First-principles data

According to r2SCAN+rVV10, a 2D sheet of monoclinic Hf2TiS5Se (space group Cm, monoclinic) (3-layer stack) has an ionization energy of 6.29 eV.

At the r2SCAN+rVV10 level, a (11-20) slab of trigonal CsMnVCl6 (space group P312, trigonal) (12.6 Å slab) shows an electron affinity of 5.52 eV.

According to r2SCAN-L, a Nb dopant on a Ta site in trigonal Ba3LaTa2O9 (space group P-3m1, trigonal) (1 out of 6) (remark: doubtful: it includes the strain energy of another functional's geometry) has a substitution energy of 0.24 eV.

At the r²SCAN level, a (1 0 1) slab of tetragonal TlAlPo2 (space group I4/mcm, tetragonal) (5.4 Å slab) shows an electron affinity of 3.42 eV.

At the r2SCAN+SOC level, a (11-20) slab of rhombohedral RhPtCu2 (space group R3m, rhombohedral) (4.0 Å slab) (remark: doubtful: it includes the strain energy of another functional's geometry) shows a surface energy of 2.09 J/m².

At the GAM level, orthorhombic PdAg2 (space group Pnma, orthorhombic) shows a density of states within about 0.4 eV of the Fermi level of 0.326 states/eV per atom.

At the HSE06 level, cubic CsInBr3 (space group Fm-3m, cubic) shows a calculated band gap of 1.61 eV.

At the LDA level, an Al dopant on a Cu site in tetragonal CuPN2 (space group I-42d, tetragonal) (1 out of 8) (remark: doubtful: it includes the strain energy of another functional's geometry) shows a substitution energy of 1.85 eV.

At the optB86b-vdW level, Sc3Au2Al4 (space group C2/m) shows a density of states within about 0.4 eV of the Fermi level of 0.589 states/eV per atom.

At the PBEsol level, cubic Cd4LaGd3Pd8 (space group Pm-3m, cubic) shows a density of states within about 0.4 eV of the Fermi level of 0.571 states/eV per atom, a spin polarisation near the Fermi level of -3.24 % and a largest spin moment on one atom of 6.819 μB.

According to HISS, a neutral vacancy on the C sublattice (site 2 of 2) in monoclinic Nb5TiC6 (space group C2/m, monoclinic) (36-atom simulation cell) has a density of states within about 0.4 eV of the Fermi level of 0.258 states/eV per atom.

At the HISS level, a 2D sheet of monoclinic SnBiSbTe4 (space group P2/m, monoclinic) (1 layer thick) shows an ionization energy of 5.25 eV.

According to rev-vdW-DF2, trigonal Ta5CdS12 (space group P3, trigonal) (well-separated dopants) (remark: doubtful: it includes the strain energy of another functional's geometry) has an interaction energy of the pair (negative for attraction) of -0.967 eV.

According to r2SCAN+SOC, Zn substituting for Cu in Pt3CuAl2 (space group P4/mmm) (1 in 4) has a density of states within about 0.4 eV of the Fermi level of 0.298 states/eV per atom.

At the r²SCAN level, the (11-20) surface of NiTe (space group R3m) (15.5 Å film) shows a surface energy of 0.50 J/m².

At the HSE06 level, a (1 0 1) slab of tetragonal Y2NiAl4Si2 (space group I4/mmm, tetragonal) (8.0 Å slab) (remark: doubtful) shows a density of states within about 0.2 eV of the Fermi level of 0.359 states/eV per atom.